Computed values

Within r²SCAN, Au₂ZnSb (gold zinc antimonide) in C2/m is found to have an interband part of Im ε(ω) at a photon energy of 0.5 eV of 75, an interband part of Im ε(ω) at a photon energy of 0.75 eV of 74, an interband part of Im ε(ω) at a photon energy of 1 eV of 56, an interband part of Im ε(ω) at a photon energy of 1.25 eV of 37, an interband part of Im ε(ω) at a photon energy of 1.5 eV of 28 and an interband part of Im ε(ω) at a photon energy of 2 eV of 17.